We ran r2SCAN+rVV10 on the reaction C3H7O* → C3H6 + O* + H* at a full inhibitor layer of isopropanol (bound by iPrOH → C3H7O* + ½ H2; 3.8 per nm²) on bare Ru(0001) surface (A = 1.57 nm² per cell) (remark: this method missed its lab check on layers' densities and losses; other bonds change too; the products may lie far above their lowest places) and found that its reaction energy ΔE, products in the adsorbed state is 0.13 eV.
We ran RPBE//rev-vdW-DF2 on SiI2CH3(a) → CH3(a) + SiI2(a) on the Si-terminated (111) surface of TiSi2 with the C54 structure (remark: not checked against measurements) and found that its reaction energy for separately adsorbed reactants and products is 0.32 eV.
We ran rev-vdW-DF2//r2SCAN+rVV10 on the etch step *MoO + *F → MoOF(g) (the Mo is an adatom, and takes F from the terrace) on Mo(110) + 0.9 F nm⁻² (terrace) (surface area of 1.12 nm² per cell) (remark: not checked against measurements; the open-shell product is less sure) and found that its ΔE_rxn (to separated products) is 5.06 eV, its product desorption energy is 5.43 eV and its energy to desorb the gaseous product from its lowest-energy adsorbed form found is 5.60 eV.
We ran optB88-vdW//r2SCAN+rVV10 on the reaction O-H* + Hf(NMe2)4 → O-Hf(NMe2)3* + HNMe2 (Hf(NMe2)4 = tetrakis(dimethylamido)hafnium) at a full inhibitor layer of bis(dimethylamino)dimethylsilane (bound by SiMe2(NMe2)2 + H* → SiC4H12N* + C2H7N; 2.1 per nm²), less one molecule per cell, on amorphous SiO2 with 4.1 OH per nm² (1.45 nm² cell) (remark: not checked against measurements; one patch of a glass that a learned potential made; the reference layer relaxed to a lower form; the slab has a lower form) and found that its ΔE, separated reactants → adsorbed products is -2.18 eV and its E(separated products) − E(separated reactants) is -1.50 eV.
We ran RPBE//rev-vdW-DF2 on the conversion of adsorbed WHOF3 and adsorbed hydrogen into adsorbed WOF3 and adsorbed H2 on W(110) (remark: this method puts whole depositions too far uphill) and found that its reaction energy for separately adsorbed reactants and products is 0.00 eV.
We ran r2SCAN+rVV10 on the etch step CHF3(g) → CHF2 (on 1 Si) + F (on 1 Si) (CHF3 breaking its C-F bond) on clean Si(100)-p(2×2) with buckled dimers (surface area of 1.18 nm² per cell) (remark: not checked against measurements; its electronic state is in doubt) and found that its best-site reaction energy, ΔEr, with the separated reactants as the zero of energy is -2.87 eV.